Calculations on a two-dimensional (2D) nanosheet of rhombohedral SnHgSe2 [R3m] (2 layers) with rev-vdW-DF2 (remark: doubtful) yield an electron affinity of 4.5 eV.
With HSE06@PBE, we obtain for the (001) facet of tetragonal ordered Ge0.5Si0.5O2 [P-42_1m] (16.7 Å film) an electron affinity of 4.8 eV.
Calculations on Vac_S^× (site 4 of 4) in monoclinic Y5S7 [C2/m] (36-atom cell) with r2SCAN+rVV10 yield a density of states within about 0.4 eV of the Fermi level of 0.202 states/eV per atom.
Calculations on Ir_Rh in monoclinic RhTaO4 [P2/c] (1 in 4) with GGA-PBEsol yield a substitution energy of 0.7 eV.
With r2SCAN meta-GGA, we obtain for Au_Mg (site 2 of 3) in monoclinic Mg3HgZn2S6 [Cm] (1 in 9) a lattice constant a of 14.82 Å, a lattice constant b of 3.917 Å, a lattice constant c of 9.493 Å, a mean distance from the doped site to its 4 nearest neighbours of 2.546 Å and a change in volume per atom of 0.147 %.
Calculations on Mn_Ge (site 1 of 2) in orthorhombic germanium disulfide (GeS2) [Fdd2] (1 in 12) with HSE06 hybrid DFT yield a net spin moment of the cell of 3 μB and a largest spin moment on one atom of 3.388 μB.
With r2SCAN+rVV10, we obtain for monoclinic Tl4ZrS4 [C2/m] a lattice constant a of 13.95 Å, a lattice constant b of 3.846 Å and a lattice constant c of 10.43 Å.
Calculations on monoclinic ordered Ga1.5Al0.5NAs [Cm] with HSE06 hybrid DFT yield a density of states within about 0.2 eV of the Fermi level of 0.083 states/eV per atom.
With vdW-DF2, we obtain for the (11-20) facet of trigonal ordered Ba0.5Sr0.5ZnSi0.5Sn0.5 [P3m1] (8.9 Å film) an ionization potential of 3.0 eV.
With optPBE-vdW, we obtain for LaIrSn3 [I4mm] a density of states within about 0.2 eV of the Fermi level of 0.356 states/eV per atom.
Calculations on the (110) facet of tetragonal InSn2Sb [I-42d] (7.0 Å film) with r2SCAN meta-GGA yield a surface energy of 0.5 J/m².
With DFT-LDA, we obtain for a sheet of HfTeSe4 [P2/m] (1 layer) an electron affinity of 4.8 eV.
Calculations on the (10-10) facet of C14 Laves phase KNa2 (19.0 Å film) with HSE06 hybrid DFT yield a work function of 2.4 eV.
With r2SCAN meta-GGA, we obtain for the (11-20) facet of hexagonal ScAuSi [P-6m2] (8.4 Å film) a surface energy of 1.6 J/m².
With GGA-PBEsol, we obtain for the (110) surface of MgW4Ir5 [P4/mmm] (3.9 Å film) a work function of 4.7 eV.
Calculations on rhombohedral Mn5O8 [R-3m] with GGA-PBEsol yield a lattice constant a of 5.689 Å and a lattice constant c of 14.25 Å.
With optPBE-vdW, we obtain for a two-dimensional (2D) nanosheet of monoclinic ordered GeSe0.5Te0.5 [P2_1/m] (2 layers) an electron affinity of 4.0 eV.
Calculations on the (11-20) facet of hexagonal iron carbodiimide (FeCN2) [P6_3/mmc] (4.6 Å film) with HSE06 hybrid DFT (remark: not the ground state; doubtful) yield a calculated band gap of 1.8 eV.
Calculations on rhombohedral BaNi2Ge [R-3m] with vdW-DF (remark: doubtful: it includes the strain energy of another functional's geometry) yield an energy of formation of -0.4 eV per atom.
Calculations on trigonal MgInVCl6 [P312] with DFT-LDA yield a density of states within about 0.4 eV of the Fermi level of 0.437 states/eV per atom, a spin polarisation near the Fermi level of 97.69 % and a largest spin moment on one atom of 2.036 μB.
Calculations on a neutral P vacancy (site 1 of 5) in InGa5P5As [Cm] (36-atom cell, from the pure elements) with HSE06 hybrid DFT (remark: doubtful: it includes the strain energy of another functional's geometry) yield a defect formation energy of 2.1 eV.
With HLE17, we obtain for Mn substituting for Ru in RuPd7 [Fm-3m] (1 in 4) (remark: doubtful) a net spin moment of the cell of 10.48 μB.
Calculations on a neutral Hf-on-Mo antisite in Hf2MoN3 [P-6m2] (48-atom cell, from the pure elements) with r2SCAN+D3(BJ) (remark: doubtful: it includes the strain energy of another functional's geometry) yield a defect formation energy of -4.7 eV.
Calculations on Cr_Mg in geikielite (magnesium titanate) (1 in 14) with BEEF-vdW (remark: doubtful: it includes the strain energy of another functional's geometry) yield a substitution energy of 3.0 eV.